Within r2SCAN with a full core hole, an O atom (of a hydroxyl; neighbours Ga at 1.89 Å (which has 4 O), In at 2.17 Å (6 O); H at 0.994 Å; 0.99 Å from the defect) at interstitial H (charge +1; as a hydroxyl; nearest metals Ga at 2.4 Å, In at 2.5 Å, Ga at 2.7 Å, Ga at 2.8 Å and In at 3.2 Å) in amorphous oxide with a metal composition of In:Ga:Zn = 2:2:1 (convolved with a 1 eV broadening function, energies calibrated on the observed peak of ZnO) (remark: such values missed their lab check; a learned potential made the glass) is found to have an onset of the O K-edge absorption (where the cross-section reaches 0.25 Mb) of 533.41 eV, a centroid of the O K-edge absorption (over 528 to 548 eV) of 539.63 eV and a peak energy of the O K-edge absorption (the only peak) of 539.3 eV.